Calculated properties

Calculations on a Se vacancy near the interface of amorphous Al2O3 on monolayer WSe2 (1.6 Å into the monolayer WSe2 from interface 1, at a site bonded to 3 W, Fermi level at the VBM of monolayer WSe2, against trigonal Se) with HSE06+D3(BJ) (remark: one site in one model; includes a wider rearrangement of the stack; not checked against measurements) yield an E_f (q = 0) of 3.72 eV and an E_f (q = -2) of 6.81 eV.

Calculations on the reaction Mo(N(CH3)2)4* → Mo(CH3NCH2)(N(CH3)2)3* + H* on Si-terminated tetragonal MoSi2(112) precovered with 4.8 I per nm² (1.65 nm² cell) with rev-vdW-DF2 (remark: the layer rearranges into a higher form than its reference, and a lower one may exist) yield a TS C···H distance (bond cleavage) of 1.69 angstrom, an imaginary frequency of the transition state (magnitude, rigid slab) of 403 cm^-1, a net QTAIM charge on the adsorbate in the transition state of 0.33 e and a ZPE difference between transition state and initial state of -0.15 eV.